RPBE on r2SCAN+rVV10 geometries gives a shorted capacitor of polar (Pca21) Hf0.5Zr0.5O2 (001) between Mo(110) electrodes (8 cation planes thick, ordered alloy, bcc Mo strained to fit the film, abrupt single-domain model, polarization counted from cubic fluorite, with 1/2 H added for each outermost cation at its top interface, polarized toward the top interface) (remark: not checked against measurements) a change in the top electron barrier on going from the stoichiometric to the off-stoichiometric interface of 0.38 eV. PBEsol on r2SCAN+rVV10 geometries gives a polar Pca2_1 Hf0.5Zr0.5O2(111) slab between the (0001) faces of two ruthenium electrodes shorted together (6 cation planes thick, ordered alloy, hcp Ru strained to fit the film, abrupt single-domain model, polarization counted from cubic fluorite, with La in place of all the outermost cations and 1/2 O removed for each outermost cation at its top interface, polarized away from the top interface) (remark: not checked against measurements) a change in the top electron barrier on going from the stoichiometric to the off-stoichiometric interface of 0.62 eV. TASK on r2SCAN+rVV10 geometries predicts that a polar Pca2_1 Hf0.5Zr0.5O2(001) slab between the (110) faces of two tungsten electrodes shorted together (8 cation planes thick, ordered alloy, bcc W strained to fit the film, abrupt single-domain model, polarization counted from cubic fluorite, with 1/2 O added for each outermost cation at its top interface, polarized away from the top interface) (remark: not checked against measurements) has a change in the top electron barrier on going from the stoichiometric to the off-stoichiometric interface of 0.11 eV. RPBE on r2SCAN+rVV10 geometries gives a shorted metal-ferroelectric-metal structure of Pca2_1 Hf0.5Zr0.5O2(001) with Ti-terminated TiN(111) as top and bottom electrodes (8 cation planes thick, ordered alloy, rock-salt TiN strained to fit the film, abrupt single-domain model, polarization counted from cubic fluorite, with 1/6 O removed for each outermost cation at its top interface, polarized away from the top interface) (remark: not checked against measurements; the film became distorted at an interface; the reference film became distorted at an interface) a change in the top electron barrier on going from the stoichiometric to the off-stoichiometric interface of -0.04 eV.